compound; space group; case; functional; remark; result
(100) GaAl2As3 surface; Imm2, no. 44; 12.1 Å film; HSE06@PBE; -; calculated lowest direct band-gap energy E_dir 2.006 eV
AgSiF6; P-1, no. 2; -; PET-MAD-S 1.6 (machine-learned potential); doubtful: it includes the strain energy of another functional's geometry; formation energy per atom -2.57 eV/atom
Be4NiSi; F-43m, no. 216; As_Si, 1 in 8; WC; doubtful: it includes the strain energy of another functional's geometry; substitution energy E_sub 1.26 eV
SnGeSi2O8; Pm, no. 6; -; LDA; -; calculated energy band gap 2.25 eV
(010) Nb2AsP surface; Imm2, no. 44; 6.8 Å film; PW91; doubtful: it includes the strain energy of another functional's geometry; surface energy σ 2.36 J/m2
WMoSTe3; Pmc21; -; rev-vdW-DF2; -; atomic volume 23.8 Å^3/atom
Ge3SiO8; C2/m, no. 12; Al_Si, 1 in 4; PET-OMat-S (machine-learned potential); -; substitution energy E_sub 0.47 eV
germanium (Ge); -; (110) slab, 16.1 Å film, hydrogen-capped; PBEsol; -; calculated lowest direct band-gap energy E_dir 0.726 eV
HfZr3O8; Pmm2; neutral O vacancy (site 1 of 6), 24-atom cell; PBEsol; -; maximum atomic displacement in the host lattice 0.190 Å
(100) SiGe surface; Pnma, no. 62; 9.8 Å film, hydrogen-capped; r²SCAN; -; valence band maximum below the vacuum level 4.59 eV
MgCuClBr3; Cm, no. 8; -; PBE+D3(BJ); -; "cell length a 13.56 Å; unit-cell parameter b 3.609 Å; lattice constant c 6.607 Å; density 4.160 g/cm³; mean nearest-neighbour (NN) spacing 2.495 Å; ∠(a, c) of the conventional cell 116.3 °"
(110) chalcopyrite cadmium germanium diarsenide surface; -; 4.2 Å film; PBE; doubtful: it includes the strain energy of another functional's geometry; surface energy σ 0.37 J/m2
(010) NbW2Mo3 surface; Cmm2, no. 35; 6.8 Å film; PET-OMat-S (machine-learned potential); -; surface energy σ 2.86 J/m2
Al3Co; -; (111) film, about 11 Å thick, with In for the outermost Al; LDA; doubtful; electronic density of states near the Fermi level (within about 0.2 eV) 0.470 states/eV per atom
copper(II) oxide (CuO); P42/mmc, no. 131; (101) slab, 5.0 Å film; PET-MAD-S 1.6 (machine-learned potential); -; surface energy σ 0.67 J/m2
(11-20) PdPtTe2 surface; P-3m1, no. 164; 10.5 Å film; PBEsol; -; work function Φ 4.66 eV